Computed values

compound	space group	method	ΔH_f [eV/atom]
cubic Sc2GeSe4	Fd-3m, no. 227	r2SCAN+rVV10	-1.39
monoclinic Nb2HfScC4	P2/m, no. 10	r2SCAN	-0.83